First-principles data

formula; symmetry; functional; remark; result
Cu3AgZn intermetallic; #15; GGA-PBEsol; without LO-TO splitting; highest optical phonon frequency at Γ 236 cm⁻¹
Cu2CaSiTe4; I-42m; r²SCAN; -; me* 0.57 m_e